DFT results

1. a-InGaZnO₄ obtained at a quenching rate of 270 K ps⁻¹, In atom (neighbours O at 2.08, 2.12, 2.21, 2.24, 2.28 and 2.31 Å; nearest metal In at 3.17 Å; 5.89 Å from the defect) at an O vacancy holding one H (charge 0; as H on metal; the missing O was bonded to 1 In, 1 Ga and 2 Zn; nearest metals Ga at 1.8 Å, Zn at 2.1 Å, In at 2.4 Å, Zn at 2.6 Å and Ga at 2.6 Å): r2SCAN (remark: not checked against measurements; a learned potential made the glass; this method's Ga and In couplings were 30 to 70% too small in two measured radicals; the isotropic part lacks core polarization; this form is never the stable one in HSE06) Fermi contact term for ¹¹⁵In 55.6 MHz, ¹¹⁵In hyperfine coupling tensor principal component (smallest in magnitude) 53.9 MHz, intermediate-magnitude principal value of the ¹¹⁵In hyperfine tensor 54.3 MHz, principal value of A(¹¹⁵In) with the largest magnitude 58.5 MHz
2. amorphous phase of In-Ga-Zn-O with 4:2:3 cation stoichiometry, In atom (neighbours O at 2.04, 2.04, 2.06 and 2.07 Å; nearest metal Ga at 3.26 Å; 4.85 Å from the defect) at an O vacancy (charge +1; the missing O was bonded to 1 In, 1 Ga and 1 Zn; nearest metals Ga at 1.9 Å, Zn at 2.4 Å, In at 2.5 Å, Zn at 2.9 Å and In at 3.5 Å): r2SCAN (remark: not checked against measurements; a learned potential made the glass; it may ionize in a larger cell; this method's Ga and In couplings were 30 to 70% too small in two measured radicals; the isotropic part lacks core polarization; this form is never the stable one in HSE06) Fermi contact term for ¹¹⁵In 187 MHz, ¹¹⁵In hyperfine coupling tensor principal component (smallest in magnitude) 185 MHz, intermediate-magnitude principal value of the ¹¹⁵In hyperfine tensor 185 MHz, principal value of A(¹¹⁵In) with the largest magnitude 192 MHz
3. indium gallium oxide (amorphous, 1 In per 1 Ga), In atom (neighbours O at 2.14, 2.15, 2.16, 2.18, 2.18 and 2.23 Å; nearest metal Ga at 3.04 Å; 4.71 Å from the defect) at an O vacancy (charge +1; the missing O was bonded to 2 In and 1 Ga; nearest metals Ga at 1.7 Å, In at 1.9 Å, In at 2.7 Å, Ga at 3.1 Å and Ga at 3.3 Å): HSE06 on r2SCAN geometries (remark: not checked against measurements; a learned potential made the glass; this method's Ga and In couplings were 30 to 70% too small in two measured radicals; the isotropic part lacks core polarization; this form is never the stable one in HSE06) Fermi contact term for ¹¹⁵In 50.7 MHz, ¹¹⁵In hyperfine coupling tensor principal component (smallest in magnitude) 47.9 MHz, intermediate-magnitude principal value of the ¹¹⁵In hyperfine tensor 48.0 MHz, principal value of A(¹¹⁵In) with the largest magnitude 56.2 MHz
4. amorphous phase of In-Ga-Zn-O with 1:3:2 cation stoichiometry, In atom (neighbours O at 2.06, 2.09, 2.16, 2.22 and 2.28 Å; nearest metal Zn at 3.01 Å; 4.7 Å from the defect) at an O vacancy (charge +1; the missing O was bonded to 2 Ga and 1 Zn; nearest metals Ga at 1.9 Å, Zn at 2.0 Å, Ga at 2.2 Å, Ga at 3.7 Å and Zn at 3.9 Å): r2SCAN (remark: not checked against measurements; a learned potential made the glass; this method's Ga and In couplings were 30 to 70% too small in two measured radicals; the isotropic part lacks core polarization; this form is never the stable one in HSE06) Fermi contact term for ¹¹⁵In 37.4 MHz, ¹¹⁵In hyperfine coupling tensor principal component (smallest in magnitude) 35.2 MHz, intermediate-magnitude principal value of the ¹¹⁵In hyperfine tensor 35.7 MHz, principal value of A(¹¹⁵In) with the largest magnitude 41.2 MHz
5. amorphous phase of In-Ga-Zn-O with 2:3:1 cation stoichiometry, In atom (neighbours O at 2.08, 2.11, 2.12, 2.13 and 2.20 Å; nearest metal Zn at 3.06 Å; 3.22 Å from the defect) at an O vacancy (charge +1; the missing O was bonded to 1 In and 2 Ga; nearest metals Ga at 1.9 Å, In at 2.6 Å, Ga at 2.8 Å, In at 3.2 Å and Ga at 3.5 Å): r2SCAN (remark: not checked against measurements; a learned potential made the glass; it may ionize in a larger cell; this method's Ga and In couplings were 30 to 70% too small in two measured radicals; the isotropic part lacks core polarization; this form is never the stable one in HSE06) Fermi contact term for ¹¹⁵In 144 MHz, ¹¹⁵In hyperfine coupling tensor principal component (smallest in magnitude) 144 MHz, intermediate-magnitude principal value of the ¹¹⁵In hyperfine tensor 144 MHz, principal value of A(¹¹⁵In) with the largest magnitude 145 MHz
6. amorphous phase of In-Ga-Zn-O with 1:1:2 cation stoichiometry, In atom (neighbours O at 2.04, 2.11, 2.13, 2.16 and 2.21 Å; nearest metal Ga at 2.99 Å; 4.44 Å from the defect) at an O vacancy (charge +1; the missing O was bonded to 2 Ga and 1 Zn; nearest metals Ga at 1.6 Å, Ga at 2.0 Å, Zn at 2.3 Å, Zn at 3.5 Å and Ga at 3.6 Å): HSE06 on r2SCAN geometries (remark: not checked against measurements; a learned potential made the glass; this method's Ga and In couplings were 30 to 70% too small in two measured radicals; the isotropic part lacks core polarization; this form is never the stable one in HSE06) Fermi contact term for ¹¹⁵In 58.9 MHz, ¹¹⁵In hyperfine coupling tensor principal component (smallest in magnitude) 57.4 MHz, intermediate-magnitude principal value of the ¹¹⁵In hyperfine tensor 57.7 MHz, principal value of A(¹¹⁵In) with the largest magnitude 61.6 MHz